Calculated properties

Mo3Al3Si2Ge (C2, no. 5) was studied in GGA-PBEsol, where its E_form equals -0.41 eV per atom.
Cu2ZnSnSe2S2 (P1, no. 1) was studied in MS2 (remark: doubtful: it includes the strain energy of another functional's geometry), where its E_form equals -0.38 eV per atom.
Within PBE+D3(BJ), β-InSe is found to have an E_form of -0.48 eV per atom. In experiments on InSe (phase not stated), the formation enthalpy is -28.2 kcal/mol (298 K, combustion calorimetry).
GeSiSO3 (P1, no. 1) was studied in MACE-MPA-0 (machine-learned potential), where its E_form equals -1.86 eV per atom.
Ag3Ir (Pm-3m, no. 221) was studied in PET-OMat-S (machine-learned potential), where its E_form equals 0.40 eV per atom.
rock-salt ScSe was studied in GGA-PBEsol (remark: doubtful: it includes the strain energy of another functional's geometry), where its E_form equals -1.67 eV per atom.
Within GGA-PBE, SnGeSeTe (R3m, no. 160) (remark: doubtful: it includes the strain energy of another functional's geometry) is found to have an E_form of -0.25 eV per atom.
pyrite-type FeTe2 (Pa-3) was studied in PET-OMat-S (machine-learned potential), where its E_form equals -0.15 eV per atom. In experiments on FeTe2 (Pnnm), the formation enthalpy is -17.2 kcal/mol, or -0.249 eV/atom (298 K).
Y3InGa2N6 (Cm, no. 8) was studied in PET-OMat-S (machine-learned potential), where its E_form equals -0.79 eV per atom.
Within GGA-PBE, SrCaSn2O6 (I-42m, no. 121) is found to have an E_form of -2.20 eV per atom.
Ga2Ta3 (P4/mbm, no. 127) was studied in optB88-vdW (remark: doubtful: it includes the strain energy of another functional's geometry), where its E_form equals -0.19 eV per atom.
Within GGA-PBEsol, TaMoC2 (P-6m2, no. 187) is found to have an E_form of -0.24 eV per atom.
MgCdZn4O6 (Cm, no. 8) was studied in SevenNet-l3i5 (machine-learned potential), where its E_form equals -1.55 eV per atom.
Within SevenNet-l3i5 (machine-learned potential), a sheet of Sb2OS2 is found to have an E_form of -0.60 eV per atom.
Within GGA-PBE, Zr2Nb3CN4 (Immm, no. 71) is found to have an E_form of -1.18 eV per atom.
Li3NbTeS3 (R3m, no. 160) was studied in PET-OMAD-S (machine-learned potential), where its E_form equals -1.00 eV per atom.